## indium aluminum sulfide (InAlS$_3$) [P6$_1$, hexagonal]
HSE06 hybrid DFT results
calculated E$_{gap}$: 3.44 eV

## calcium yttrium oxide (CaY$_2$O$_2$) [I4/mmm, tetragonal], (001) surface
r2SCAN+rVV10 results
surface energy σ: 0.77 J m-2

## Sc$_5$Sb$_4$S(001) surface [I4/m, tetragonal]
r2SCAN+rVV10 results
surface energy σ: 0.67 J m-2

## trigonal selenium [P3$_1$21, trigonal]
r2SCAN meta-GGA results
modulus of rigidity: 8 GPa
Young's modulus of elasticity: 19 GPa
expt.: shear modulus 6.6 GPa (trigonal gray, polycrystal), Young's modulus 24 GPa

## Pt-Cu compound Pt$_7$Cu [Fm-3m, cubic]
Ziman's formula (on r2SCAN's electron-phonon coupling, with PBEsol's spin-orbit correction) results
d ln ρ$_e$-ph/dT at T = 300 K (r2SCAN, SOC-corrected where applicable): 0.348 % per K

## sodium strontium tantalum oxide (Na$_3$Sr$_2$TaO$_6$) [Fddd, orthorhombic]
PBE0 results
ε$_s$: 14.1

## barium rhodium hydride (Ba$_8$Rh$_2$H) [C2/m, monoclinic], (100) surface
r2SCAN+rVV10 results
work function Φ: 2.45 eV

## rhombohedral Cu1 Li1 O6 V2 [R3, no. 146]
r2SCAN+U results
bulk modulus K: 123 GPa

## Mn-Fe compound Mn$_3$Fe$_{13}$ [Amm2, orthorhombic], (110) surface
r2SCAN meta-GGA results
surface energy σ: 2.10 J m-2

## GeSb$_2$O$_5$ [Pnma, orthorhombic]
r2SCAN meta-GGA results
smallest direct gap of the r2SCAN band structure underlying the model: 2.39 eV

## KTa3S6 [P-62m]
r2SCAN meta-GGA results
mass density: 5.37 g cm⁻³
energy relative to competing phases: -31 meV/atom
cohesive energy: 5.59 eV per atom
density of states at the Fermi level: 0.43 per eV per atom

## LaTiSbO6 [P312], (0001) surface
r2SCAN meta-GGA results
remark: perhaps lowered by a distortion
surface energy σ: 1.18 J m-2